An added Sb atom in cubic Mo3 Si1 (Pm-3n) (Si-site kick-out, with the displaced Si kept in the cell) was studied in DFT-r2SCAN, where its Bader charge of Sb equals -0.57 e, its magnetic moment of Sb equals 0 μB, its relaxation volume equals 28.4 Å³ and its shortest Sb-Mo distance equals 2.77 Å.

Within r2SCAN on r2SCAN+rVV10 geometries, a Sb atom (bonded to 3 N, and to 2 Cu of the surface) of intact adsorbed Sb(NMe2)3 on clean Cu(111) surface (surface coverage 1.14 nm⁻²) is found to have a Bader charge of Sb (ground state) of 1.12 e, a Bader charge of Sb (with the core hole, counting its charge) of 1.04 e and an adsorbate's gain of Bader electrons with the core hole (which overstates the charge transfer) of 0.97.

Within DFT-r2SCAN, Sb incorporated on the Al sublattice (SbAl) in hexagonal Al1 C1 Ti2 (P63/mmc) is found to have a Bader charge of Sb of -1.40 e, a magnetic moment of Sb of 0 μB, a relaxation volume of 2.8 Å³, a shortest Sb-Ti distance of 2.89 Å and a shortest Sb-Al distance of 3.19 Å.

Within DFT-r2SCAN, Sb interstitial migration in cubic C1 Ti1 (Fm-3m) is found to have a Bader charge of Sb (at the transition state) of 1.34 e, a magnetic moment of Sb (at the transition state) of 0 μB, a relaxation volume (at the transition state) of 30.1 Å³, a shortest Sb-C distance (at the transition state) of 1.98 Å and a shortest Sb-Ti distance (at the transition state) of 2.26 Å.

Within DFT-r2SCAN, Sb at an interstitial site (Sb_i) in hexagonal B2 Ta1 (P6/mmm) is found to have a Bader charge of Sb of -0.14 e, a magnetic moment of Sb of 0 μB, a relaxation volume of 35.8 Å³, a shortest Sb-B distance of 2.39 Å and a shortest Sb-Ta distance of 2.57 Å.

Within DFT-r2SCAN, Sb migration by the interstitial mechanism in IrSi (Pnma) (axes b < a < c) is found to have a Bader charge of Sb (at the transition state) of 0.54 e, a magnetic moment of Sb (at the transition state) of 0 μB, a relaxation volume (at the transition state) of 33.4 Å³, a shortest Sb-Ir distance (at the transition state) of 2.44 Å and a shortest Sb-Si distance (at the transition state) of 2.57 Å.

Sb_i in amorphous W4N (relaxed from the largest voids, site-averaged) was studied in DFT-r2SCAN (remark: a learned potential made the glass), where its Bader charge of Sb (at rest) equals -0.38 e, its Bader volume of Sb (at rest) equals 19.7 Å³, its magnetic moment of Sb (at rest) equals 0 μB and its distance from Sb to its nearest atom (at rest) equals 2.58 Å.

Within DFT-r2SCAN, Sb at an Cu site in a-Cu50Ta50 (averaged over sites) (remark: a learned potential made the glass) is found to have a Bader charge of Sb of -0.62 e, a Bader volume of Sb of 20.7 Å³, a magnetic moment of Sb of 0 μB and a distance from Sb to its nearest atom of 2.51 Å.

Within DFT-r2SCAN, Sb on Nb's site in Nb2N (P-31m) is found to have a Bader charge of Sb of -0.24 e, a magnetic moment of Sb of 0 μB, a relaxation volume of 5.4 Å³, a shortest Sb-N distance of 2.34 Å and a shortest Sb-Nb distance of 2.87 Å.

Within r2SCAN on r2SCAN+rVV10 geometries, a Sb atom (in C6H18ClSb2Si2; bonded to 2 Si and Sb) of the adsorbed product of the step O-SbCl2* + Sb(SiMe3)3 → O-SbCl(Sb(SiMe3)2)* + SiMe3Cl (earlier: SbCl3 binds at O-H and loses Cl as HCl) on (101) face of alpha-cristobalite SiO2 carrying 4.9 hydroxyls per square nanometre as single silanols (surface coverage 0.61 nm⁻²) (remark: the product may have lower forms) is found to have a Bader charge of Sb (ground state) of -0.46 e.